1. Ta3Nb2N5 [P-6m2], neutral N vacancy (next to 3 Nb and 3 Ta), 40-atom cell, from the pure elements: HSE (remark: doubtful: it includes the strain energy of another functional's geometry) defect formation energy 5.0 eV
2. vacancy-ordered double perovskite rubidium hexachlorotitanate(IV) [Fm-3m]: r²SCAN bulk modulus 16 GPa
3. SrCu2B2O6 [I4/mcm]: r²SCAN (remark: not the ground state) largest spin moment on one atom 0.671 μB
4. LiNbO3-type magnesium metastannate(11-20), 7.9 Å thin film: HSEsol calculated smallest direct gap 2.714 eV